{"formula": "HF-adsorbed Si(100) (θ = 6.8 HF/nm², clean starting surface: p(2×2), buckled dimers)", "case": "removal of one surface atom as SiF4(g), 1.18 nm² cell", "xc": "RPBE//r²SCAN+rVV10", "remark": "not checked against measurements; a rebuilt layer, which a real surface needn't reach; an upper bound", "removal energy (at the easiest site found, with any ligands taken from the surface) [eV]": 2.13}